DFT results

At the r2SCAN+rVV10 level, an F atom (bonded to Cl) of intact adsorbed ClF3 on pristine monoclinic ZrO₂(1̄11) (coverage 0.75 per nm²) (remark: at best metastable, as a reacted form is lower) shows a bond length F-Cl of 1.74 Å and a height above the adsorbate-free surface's top heavy atom of 3.1 Å.